## amorphous HfO$_2$ surface with an OH density of 6.7 nm⁻², reaction C5HF6O2* + H* → Hhfac at a full inhibitor layer of hexafluoroacetylacetone (enol) (bound by Hhfac + OH* → C5HO2F6* + H2O; 2.5 per nm²), 1.19 nm² supercell
r2SCAN+rVV10 results
remark: one patch of a glass that a learned potential made
transition-state Bader charge of the reacting H atom: 0.68 e

## SiF$_4$* on Si-terminated CoSi$_2$(111)
detailed balance with unit sticking on rev-vdW-DF2 results
remark: this method missed its lab check on binding energies
log10 of the rate constant for desorption in s⁻¹ at 200 °C: 13.2
log10 of the rate constant for desorption in s⁻¹ at 300 °C: 13.4
log10 of the rate constant for desorption in s⁻¹ at 400 °C: 13.4

## diamond cubic Si [Fd-3m], interstitial Fe next to interstitial H, charge 0, spin 3/2, about Cs symmetry, nucleus: Si with 3 Si at 2.36 to 2.42 Å and 1 Fe at 2.44 Å, 2.44 Å from the atom with the most spin
HSE06 results
spin density integrated over the atom's Voronoi cell: 0.084 electrons
s-projected spin magnetization within the atom's PAW sphere: 0.006 electrons
p-orbital spin population in the atom's PAW sphere: 0.031 electrons
d-orbital spin population in the atom's PAW sphere: -0.003 electrons

## hydroxylated ($\bar{1}$11) surface of monoclinic ZrO$_2$, with 4.5 bridging OH groups per nm², reaction O-H* + MoO2Cl2 → O-MoO2Cl* + HCl at a full inhibitor layer of (dimethylamino)trimethylsilane (bound by SiMe3(NMe2) + H* → SiC3H9* + C2H7N; 3.0 per nm²), less one molecule per cell,, 1.33 nm² surface unit cell, gas-phase pressure of 10 Pa
transition-state theory on optB88-vdW//r2SCAN+rVV10 results
remark: not checked against measurements; from a constrained structure, not a true saddle; the products lie above the transition state; with estimated vibrations
lg(r$_{net}$ / s⁻¹) per site, competing pathways excluded, T = 250 °C: 4.2
lg(r$_{net}$ / s⁻¹) per site, competing pathways excluded, T = 400 °C: 4.2
lg(r$_{net}$ / s⁻¹) per site, competing pathways excluded, T = 550 °C: 4.1

## bcc Mo Σ33 (33.6°) asymmetric grain boundary ($\bar{2}$ $\bar{1}$3 5)/($\bar{3}$ $\bar{3}$ 2) with an C interstitial, ML-potential energy ranking 32 of 76 (1 = lowest energy), solute loading 0.72 atoms per nm²
RPBE results
remark: not checked against measurements
solute segregation energy with respect to the most stable solute site in bulk Mo (negative for attraction): -1.05 eV

## the reaction cyclo[C(C(C)(CH))CHCHC(CH2)CHCH]* → cyclo[C(CC)CHCHC(CH2)CHCH]* + CH* on Ru(0001)
rev-vdW-DF2 results
TS bond distance of the cleaving C–C bond: 2.06 Å
magnitude of the TS imaginary frequency with the slab atoms held fixed: 337 1/cm
transition-state net Bader charge of the adsorbate: -1.41 e
E$_{ZPE}$(TS) − E$_{ZPE}$(IS): -0.08 eV

## the reaction CH2C(CH)C(CH2)CH2* → CH2C(CH2)C(CH)CH* + H* on Ru/Si-terminated CsCl-type RuSi(110)
harmonic transition-state theory on rev-vdW-DF2 results
remark: this method missed its lab check on barriers
log10(k$_1$/s⁻¹), forward step, T = 200 °C: 7.0
log10(k$_1$/s⁻¹), forward step, T = 300 °C: 8.0
log10(k$_1$/s⁻¹), forward step, T = 400 °C: 8.8

## the gas-phase abstraction Rh(MeCp)(chd) + H → Rh(cyclo[C(CH2)CHCHCHCH])(chd) + H2, chd: 1,3-cyclohexadiene
ωB97X-D3(BJ) results
charge on Rh in the first product from Hirshfeld population analysis: 0.33 e
d(H–H) of the new bond in the second product: 0.76 Å
H–H Mayer bond order (newly formed bond, second product): 1.00

## CuAu-type BiLi, (110) single crystal, transport along [001], fully diffuse surface scattering (p = 0)
r2SCAN + a Boltzmann size-effect model results
remark: not checked against measurements; its bulk resistivity comes from a calculation that missed its lab check
resistivity of a 5 nm wide square wire at 295 K: 50.7 μΩ cm
resistivity of a 10 nm wide square wire at 295 K: 35.7 μΩ cm
resistivity of a 20 nm wide square wire at 295 K: 28.4 μΩ cm

## S-site-doped 2H-WS$_2$ (P63/mmc) with an atomic ratio P/(S + P) of 2.08% (7.7×10²⁰ cm⁻³), non-SOC calculation, bulk layered phase, ordered array of charge-neutral dopants, undoped lattice constants from r2SCAN+rVV10
TASK on r2SCAN+rVV10 geometries results
remark: not checked against measurements
band velocity at E$_F$ normalised to the undoped value after correction for band folding by the dopant array: 0.96
spectral weight retained by the unfolded band at E$_F$: 84 %
P character of the band at the Fermi surface: 6.2 %
fraction of the band on the replaced host atom prior to doping, at the Fermi surface: 0.7 %

## 1,3-dimethylimidazol-2-ylidene adsorbed on TiN(111), with a full layer of O in the places of the next N, and H on one O in three, associative (non-dissociative) adsorption at 1.08 nm⁻²
r2SCAN+rVV10 results
remark: the search probably missed a loosely bound state; an idealized termination; at best metastable, as a reacted form is lower in r2SCAN+rVV10; a bond of the surface opens
E$_{def}$(surface): 3.30 eV
adsorbate deformation energy: 0.31 eV
interaction energy of the strained adsorbate and surface in the distortion/interaction analysis: -2.47 eV
non-local van der Waals contribution to the adsorption energy: -0.44 eV

## the reaction MoF6* + Si* → MoF5* + SiF* on Si-terminated Mo5Si3(110)
RPBE//rev-vdW-DF2 results
remark: the saddle is only one stage's, and another may be higher; DFT didn't follow the whole path
activation energy relative to the separately adsorbed reactants: 0.77 eV